Simulation summary

β-Si3N4(0001) surface terminated with 6.0 NH2 and 6.0 NH per nm², band of the N-H stretch of hydrogen-bonded NH bonded to two Si (the lower in wavenumber of 2 such; one mode per cell) at the reacting site after the step N-H* + SiH2I2 → N-SiH2I* + HI, 1.5 nm² supercell
functional: DFT (PBEsol)
remark: not checked against measurements; the product may have lower forms; rough, from few k-points
infrared intensity (per cell, summed over both in-plane directions): 1900 km/mol

AlN(10-10) with 1 ML NH2 atop surface Al and 1 ML H atop surface N (one per site), band of the Mo-O stretch of O bonded to Mo (mixed with the twist of NH2 bonded to Al and Mo; bend of NH bonded to three Al; the lower in wavenumber of 2 such; one mode per cell) at the reacting site after the step N-H* + MoO2Cl2 → N-MoO2Cl* + HCl, 0.9 nm² supercell
functional: r2SCAN+rVV10
remark: not checked against measurements; the product may have lower forms
infrared intensity (per cell, field normal to the surface): 25 km/mol

Q³ α-cristobalite SiO2(101) surface (4.9 SiOH nm⁻²), band of the O-H stretch of OH bonded to Si (one mode per cell) at the reacting site before the step O-SiH3* + H2O → O-SiH2(OH)* + H2 (earlier: SiH3(NiPr2) binds at O-H and loses NiPr2 as HNiPr2), 1.6 nm² supercell
functional: DFT (PBEsol)
remark: not checked against measurements; rough, from few k-points
infrared intensity (per cell, summed over both in-plane directions): 440 km/mol

hydroxylated monoclinic HfO2(-111), with 2.3 terminal OH and 2.3 bridging OH per nm², band of the skeletal bend at S bonded to C and two Hf (mixed with the skeletal bend at Hf bonded to six O and S; skeletal bend at CH2 bonded to C and S; one mode per cell) at the reacting site after the step OH* + EtSH → SEt* + H2O, 1.3 nm² cell
functional: DFT (PBEsol)
remark: not checked against measurements; the product may have lower forms; rough, from few k-points
infrared intensity (per cell, summed over both in-plane directions): 28 km/mol

otherwise hydrogen-saturated 2×1 silicon (001) surface, band of the wag of SiH2 bonded to C and Cl (one mode per cell) at the reacting site after the step SiH2Cl2(g) → SiH2Cl* + Cl* (at the two atoms of one dimer (bare Si and bare C)), 2.4 nm² supercell
functional: DFT (PBEsol)
remark: not checked against measurements; the product may have lower forms; rough, from few k-points
infrared intensity (per cell, summed over both in-plane directions): 59 km/mol

otherwise H-covered Ge(001)-2×1, with its top layer of Si, band of the Si-H stretch of SiH bonded to two Ge (one mode per cell) at the reacting site after the step Cl* + H* → HCl(g) (with both atoms from the first of two neighbouring top atoms that aren't dimerised (SiH-Cl and SiH-H); each site atom also has an outer H), 2.6 nm² supercell
functional: DFT (PBEsol)
remark: not checked against measurements; the product may have lower forms
infrared intensity (per cell, field normal to the surface): 14 km/mol